First-principles data

At the r2SCAN+rVV10 level, InSi$_{2}$P (P2$_{1}$/m) shows a static dielectric constant ε$_{0}$ of 12.7. At the r2SCANh level, In$_{2}$AlN$_{3}$ (Cmc2$_{1}$) shows a static dielectric constant ε$_{0}$ of 10.5. According to HSE06, MoB$_{2}$O$_{6}$ (C2) has a static dielectric constant ε$_{0}$ of 3.2. According to PBE0, Ba$_{7}$SrCaSi$_{12}$O$_{15}$(CN$_{2}$)$_{6}$N$_{8}$ (P1) has a static dielectric constant ε$_{0}$ of 8.5. According to r²SCAN, Rb$_{3}$Bi$_{2}$SbF$_{12}$ (Pna2$_{1}$) has a static dielectric constant ε$_{0}$ of 13.3. At the r²SCAN level, ZnAl$_{2}$TiN$_{4}$ (Pmn2$_{1}$) shows a static dielectric constant ε$_{0}$ of 10.9. At the HSEsol level, ordered Ga$_{0.6}$Al$_{0.4}$As (C2) shows a static dielectric constant ε$_{0}$ of 11.5. At the r2SCAN+U, with HSE06's ε∞ level, MgV$_{2}$O$_{4}$ (I4$_{1}$/a) shows a static dielectric constant ε$_{0}$ of 11.0. According to r²SCAN, Rb4Re2O9 (P1) has a static dielectric constant ε$_{0}$ of 6.2. At the r2SCAN+U, with HSE06's ε∞ level, Ba$_{3}$NiO$_{4}$ (R$\bar{3}$) shows a static dielectric constant ε$_{0}$ of 21.9. At the r2SCANh level, YAuO$_{2}$ (R$\bar{3}$m) shows a static dielectric constant ε$_{0}$ of 10.6. At the r2SCANh level, BiScS3 (Pnma) shows a static dielectric constant ε$_{0}$ of 41.2.